formula & symmetry & system & functional & remark & net magnetization [μ_B/atom] & expt. \\
\hline
tetragonal DySnO & P4/nmm, tetragonal & - & HSE12s & not the ground state & 1.68 & - \\
tetragonal Ni$_9$ZnBi$_2$ & P4/mmm, tetragonal & - & r2SCAN meta-GGA & - & 0.08 & - \\
tetragonal Mn$_3$Pt & P$\bar{4}$m2, tetragonal & - & MS-B86bl & - & 0.00 & - \\
trigonal Co$_3$Fe$_2$Pt & P3m1, trigonal & - & optB88-vdW & - & 1.78 & - \\
monoclinic Ge$_2$MnSe$_4$ & C2/m, monoclinic & ↑↑↓ spin order & rev-vdW-DF2 & - & 0.10 & - \\
orthorhombic Ag$_4$Co & Ibam, orthorhombic & +1.5% uniaxial deformation along [100], cell otherwise fixed & MS1 & - & 0.39 & - \\
MnNi2Ga3 & P4/mmm & - & HSE06 hybrid DFT & not the ground state & 0.00 & - \\
FePd3Cu & Cmcm & - & DFT (PBEsol) & - & 0.80 & - \\
trigonal VMo$_2$TaSe$_8$ & P3m1, trigonal & - & SCAN & - & 0.14 & - \\
Cr5Ge3C & P63/mcm & -1.2% uniaxial strain along [0001] & r2SCAN meta-GGA & - & 0.78 & - \\
cubic CoRu$_7$ & Fm$\bar{3}$m, cubic & in the CoNi$_7$ lattice & r²SCAN+rVV10 & - & 0.00 & - \\
Rb2RuF6 & P-3m1 & on the lattice of Cs2RuF6 & HSEsol & - & 0.22 & - \\
monoclinic Fe$_2$Ir$_4$Pt$_3$ & C2/m, monoclinic & in the Fe$_2$Ir$_4$Ni$_3$ lattice & DFT (PBEsol) & - & 0.48 & - \\
trigonal CaMnF$_6$ & P312, trigonal & - & SCAN & - & 0.38 & - \\
rhombohedral KRhF$_6$ & R$\bar{3}$, rhombohedral & under biaxial strain of +2% in the (10$\bar{1}$0) plane, other dimensions fixed & DFT-LDA & - & 0.25 & - \\
trigonal NbV$_3$CN$_3$ & P3m1, trigonal & - & r2SCAN meta-GGA & - & 0.38 & - \\
hexagonal NiCo$_5$Ge$_3$ & P6$_3$/mcm, hexagonal & pressurized to 2 GPa & DFT (PBEsol) & - & 0.18 & - \\
orthorhombic MnFe$_3$Pd$_3$Ni & Pmm2, orthorhombic & pressurized to 4 GPa & r2SCAN meta-GGA & - & 1.86 & - \\
trigonal Rh$_5$Co$_7$ & P3m1, trigonal & - & TM & - & 1.25 & - \\
monoclinic VCdBr$_4$ & C2/m, monoclinic & ↑↑↓ spin order & PBEsol+SOC & - & 0.17 & - \\
tetragonal CaCo$_2$AsP & I4mm, tetragonal & - & r2SCAN meta-GGA & - & 0.28 & - \\
cubic SrCaFeGeO$_6$ & F$\bar{4}$3m, cubic & - & PBEsol+U+SOC & - & 0.49 & - \\
triclinic MgMn$_2$NbO$_6$ & P1, triclinic & - & r²SCAN+rVV10 & - & 0.10 & - \\
tetragonal Fe$_7$Co$_3$PdNi$_3$ & P4mm, tetragonal & shear strain of +1.8% between the [001] and [100] directions & BEEF-vdW & - & 1.83 & - \\
tetragonal FePt$_4$Zn & P4/mmm, tetragonal & (001)-plane biaxial strain: -3% & HSE06 hybrid DFT & - & 0.65 & - \\
rhombohedral Ru$_2$VCr$_2$N$_5$ & R3m, rhombohedral & - & mBEEF & doubtful & 0.57 & - \\
rhombohedral rubidium hexafluoroiridate(V) & R$\bar{3}$m, rhombohedral & - & DFT (PBEsol) & - & 0.25 & - \\
Heusler Cu$_2$MnSn & - & tetrahedral magnetic structure & HSE06 hybrid DFT & - & 0.00 & Cu2MnSn (Fm-3m): saturation moment per atom = 1.02 μB \\
trigonal FePtPd$_2$ & P3m1, trigonal & parallel magnetic moments & DFT (PBEsol) & - & 0.92 & - \\
monoclinic Cu$_2$Nb$_2$O$_7$ & C2/m, monoclinic & - & HSE06 hybrid DFT & - & 0.18 & - \\
tetragonal Fe$_2$CuCo$_2$NiGa$_2$ & P$\bar{4}$m2, tetragonal & - & DFT (PBEsol) & - & 0.91 & - \\
Ca2MnSbO6 & C2/m & +3.6% shear strain between [001] and [010] & vdW-DF-cx+U & not the ground state & 0.40 & - \\